DFT results

non-crystalline In-Zn oxide of metal composition In:Zn = 1:3, Zn atom (bonded to 4 O; 2.76 Å from the defect) at an O vacancy holding one H (charge -1; as H on metal; the missing O was bonded to 2 In and 2 Zn; nearest metals Zn at 1.9 Å, In at 1.9 Å, Zn at 2.1 Å, In at 2.4 Å and Zn at 2.7 Å) by HSE06 on r²SCAN geometries (remark: such values missed their lab check; a learned potential made the glass; it may ionize in a larger cell; metals trap two of the electrons, and in HSE06 such forms are almost never as stable as charge +1) → C_Q (e²qQ/h) of ⁶⁷Zn 7.3 MHz
amorphous phase of In-Ga-Zn-O with 1:1:2 cation stoichiometry, Zn atom (bonded to 4 O; 2.52 Å from the defect) at an O vacancy holding two H (charge +2; as one H on metal and a hydroxyl; the missing O was bonded to 1 In, 1 Ga and 2 Zn; nearest metals Zn at 2.0 Å, Zn at 2.0 Å, In at 2.2 Å, Ga at 2.4 Å and Zn at 3.4 Å) by HSE06 on r²SCAN geometries (remark: such values missed their lab check; a learned potential made the glass) → C_Q (e²qQ/h) of ⁶⁷Zn 18.0 MHz
non-crystalline Ga-Zn oxide of metal composition Ga:Zn = 1:1, Zn atom (bonded to 4 O; 3.84 Å from the defect) at an O vacancy holding one H (charge -1; as H on metal; the missing O was bonded to 2 Ga and 1 Zn; nearest metals Ga at 1.4 Å, Ga at 2.0 Å, Zn at 2.0 Å, Ga at 3.3 Å and Ga at 3.5 Å) by HSE06 on r²SCAN geometries (remark: such values missed their lab check; a learned potential made the glass; metals trap two of the electrons; includes a lasting rearrangement of the glass) → C_Q (e²qQ/h) of ⁶⁷Zn 27.6 MHz
amorphous phase of In-Ga-Zn-O with 1:3:6 cation stoichiometry, Zn atom (bonded to 4 O; 2.84 Å from the defect) at interstitial H (charge +1; as a hydroxyl; nearest metals Zn at 2.3 Å, Zn at 2.4 Å, Zn at 2.5 Å, Ga at 2.8 Å and Zn at 2.8 Å) by LAK on r²SCAN geometries (remark: such values missed their lab check; a learned potential made the glass) → C_Q (e²qQ/h) of ⁶⁷Zn -17.2 MHz
non-crystalline In-Zn oxide of metal composition In:Zn = 1:2, Zn atom (bonded to 4 O; 3.87 Å from the defect) at an O vacancy with two H 4.3 Å away (charge 0; as two H on metals; the missing O was bonded to 4 In; the metals nearest to the vacant site are In at 2.2 Å, In at 2.7 Å, In at 2.7 Å, In at 2.9 Å and Zn at 3.0 Å) by HSE06 on r²SCAN geometries (remark: such values missed their lab check; a learned potential made the glass; includes a lasting rearrangement of the glass) → C_Q (e²qQ/h) of ⁶⁷Zn 22.4 MHz
amorphous phase of In-Ga-Zn-O with 5:1:6 cation stoichiometry, Zn atom (bonded to 4 O at 1.90 to 2.08 Å), quenched sample no. 7, free of defects by r²SCAN with semicore states (remark: such values missed their lab check; a learned potential made the glass) → C_Q (e²qQ/h) of ⁶⁷Zn -25.0 MHz
non-crystalline In-Zn oxide of metal composition In:Zn = 1:5, Zn atom (bonded to 4 O; 3.67 Å from the defect) at interstitial H (charge -1; as H on metal; nearest metals Zn at 1.6 Å, Zn at 1.6 Å, Zn at 2.6 Å, Zn at 2.7 Å and Zn at 2.9 Å) by HSE06 on r²SCAN geometries (remark: such values missed their lab check; a learned potential made the glass; the structure isn't a minimum in HSE06; usually not the lowest form at this charge; includes a lasting rearrangement of the glass) → C_Q (e²qQ/h) of ⁶⁷Zn 31.2 MHz
amorphous In-Ga-Zn oxide (In:Ga:Zn = 2:3:1), Zn atom (bonded to 5 O; 2.74 Å from the defect) at interstitial H (charge -1; as a hydroxyl; nearest metals Ga at 2.1 Å, Ga at 2.3 Å, In at 2.4 Å, Zn at 2.7 Å and Zn at 3.2 Å) by LAK on r²SCAN geometries (remark: such values missed their lab check; a learned potential made the glass; the structure isn't a minimum in HSE06; metals trap two of the electrons, and in HSE06 such forms are almost never as stable as charge +1) → C_Q (e²qQ/h) of ⁶⁷Zn -26.7 MHz
non-crystalline Ga-Zn oxide of metal composition Ga:Zn = 2:1, Zn atom (with a share of the trapped electrons; neighbours O at 1.99, 2.06 and 2.12 Å; nearest metal Zn at 2.38 Å; 4.31 Å from the defect) at interstitial H (charge -1; as a hydroxyl; nearest metals Ga at 2.4 Å, Zn at 2.6 Å, Zn at 2.7 Å, Zn at 3.1 Å and Ga at 3.2 Å) by LAK on r²SCAN geometries (remark: such values missed their lab check; a learned potential made the glass; metals trap two of the electrons) → C_Q (e²qQ/h) of ⁶⁷Zn -14.2 MHz, quadrupolar asymmetry parameter ηQ 0.29
non-crystalline In-Zn oxide of metal composition In:Zn = 2:1, Zn atom (bonded to 4 O at 1.87 to 2.06 Å), quenched sample no. 6, free of defects by LAK on r²SCAN geometries (remark: such values missed their lab check; a learned potential made the glass) → C_Q (e²qQ/h) of ⁶⁷Zn 23.1 MHz
non-crystalline Ga-Zn oxide of metal composition Ga:Zn = 1:2, Zn atom (bonded to 3 O; to 4 O without the defect; 1.95 Å from the defect) at an O vacancy (charge 0; the missing O was bonded to 1 Ga and 3 Zn; nearest metals Zn at 1.4 Å, Ga at 1.7 Å, Zn at 1.9 Å, Zn at 2.4 Å and Zn at 3.4 Å) by HSE06 on r²SCAN geometries (remark: such values missed their lab check; a learned potential made the glass) → C_Q (e²qQ/h) of ⁶⁷Zn 21.4 MHz
amorphous phase of In-Ga-Zn-O with 2:1:3 cation stoichiometry, Zn atom (bonded to 4 O at 1.95 to 2.04 Å), quenched sample no. 4, free of defects by LAK on r²SCAN geometries (remark: such values missed their lab check; a learned potential made the glass) → C_Q (e²qQ/h) of ⁶⁷Zn -13.4 MHz
amorphous phase of In-Ga-Zn-O with 1:3:2 cation stoichiometry, Zn atom (bonded to 4 O at 1.92 to 2.03 Å), quenched sample no. 6, free of defects by r²SCAN with semicore states (remark: such values missed their lab check; a learned potential made the glass) → C_Q (e²qQ/h) of ⁶⁷Zn 14.9 MHz
non-crystalline Ga-Zn oxide of metal composition Ga:Zn = 1:5, Zn atom (neighbours O at 1.97, 2.01 and 2.07 Å; H at 1.62 Å; nearest metal Zn at 2.82 Å; 1.62 Å from the defect) at interstitial H (charge -1; as H on metal; nearest metals Zn at 1.6 Å, Zn at 1.7 Å, Zn at 2.5 Å, Zn at 3.0 Å and Ga at 3.0 Å) by HSE06 on r²SCAN geometries (remark: such values missed their lab check; a learned potential made the glass; usually not the lowest form at this charge; includes a lasting rearrangement of the glass) → C_Q (e²qQ/h) of ⁶⁷Zn -17.7 MHz, quadrupolar asymmetry parameter ηQ 0.72
amorphous phase of In-Ga-Zn-O with 4:2:3 cation stoichiometry, Zn atom (bonded to 4 O; to 5 O without the defect; 2.31 Å from the defect) at an O vacancy (charge +2; the missing O was bonded to 2 In, 1 Ga and 1 Zn; nearest metals In at 2.1 Å, Zn at 2.3 Å, Ga at 2.5 Å, In at 2.7 Å and In at 3.4 Å) by r2SCAN (remark: such values missed their lab check; a learned potential made the glass) → C_Q (e²qQ/h) of ⁶⁷Zn 31.0 MHz, quadrupolar asymmetry parameter ηQ 0.32
amorphous InGaZnO4 of low density (4.75 g/cm³), Zn atom (bonded to 4 O; 3.07 Å from the defect) at an O vacancy holding one H (charge -1; as H on metal; the missing O was bonded to 3 In; nearest metals In at 1.7 Å, In at 1.7 Å, In at 2.2 Å, Zn at 3.1 Å and Zn at 3.3 Å) by r2SCAN (remark: such values missed their lab check; a learned potential made the glass; it may ionize in a larger cell; metals trap two of the electrons, and in HSE06 such forms are almost never as stable as charge +1) → C_Q (e²qQ/h) of ⁶⁷Zn 10.7 MHz, quadrupolar asymmetry parameter ηQ 0.48
amorphous phase of In-Ga-Zn-O with 1:4:1 cation stoichiometry, Zn atom (bonded to 4 O at 1.90 to 2.00 Å), quenched sample no. 6, free of defects by r²SCAN with semicore states (remark: such values missed their lab check; a learned potential made the glass) → C_Q (e²qQ/h) of ⁶⁷Zn -13.8 MHz
amorphous In-Ga-Zn oxide (In:Ga:Zn = 3:1:2), Zn atom (bonded to 4 O; 3.16 Å from the defect) at interstitial H (charge -1; as a hydroxyl; nearest metals Ga at 2.4 Å, Ga at 2.5 Å, In at 2.6 Å, In at 2.7 Å and Zn at 3.2 Å) by HSE06 on r²SCAN geometries (remark: such values missed their lab check; a learned potential made the glass; it may ionize in a larger cell; metals trap two of the electrons, and in HSE06 such forms are almost never as stable as charge +1) → C_Q (e²qQ/h) of ⁶⁷Zn -16.9 MHz